DFT results

## Ti-Ag-Al compound TiAgAl2 (P4/mmm, No. 123), P = 4.5 GPa
DFT-PBE results
volumetric change: -3.739 %

## ordered In0.75Ga0.25AlO3 (R3, No. 146), P = 10 GPa
DFT-PBEsol results
volumetric change: -4.678 %

## rutile TiO2 (P42/mnm), at 2.5 GPa
DFT-PBE results
volumetric change: -1.191 %

## Pb4S3Se (R-3m), at 1.5 GPa
DFT-PBE results
volumetric change: -2.715 %

## Zr5C3Si2 (R-3m, No. 166), P = 12 GPa
DFT (LDA) results
volumetric change: -5.774 %

## ordered Sr0.5Ca0.5TiO3 (I-42m, No. 121), P = 2 GPa
DFT-PBEsol results
volumetric change: -1.060 %

## B2NP (P3m1), at 6 GPa
PBE+D3(BJ) results
volumetric change: -7.879 %

## ZrSi3C2Ge2 (R3m, No. 160), P = 4 GPa
DFT-PBEsol results
volumetric change: -3.133 %

## ordered SnS0.5Se1.5 (P-3m1, No. 164), P = 0.5 GPa
r2SCAN+D3(BJ) results
volumetric change: -1.780 %

## ordered Ta0.5Nb0.5N (P3m1, No. 156), P = 2.5 GPa
DFT (r2SCAN) results
volumetric change: -1.031 %

## Mo-Re compound MoRe (P3m1, No. 156), P = 16 GPa
DFT-PBE results
volumetric change: -4.970 %

## ordered Ga0.5Al0.5Se0.75S0.25 (P3m1, No. 156), P = 3 GPa
PBE+D3(BJ) results
volumetric change: -7.298 %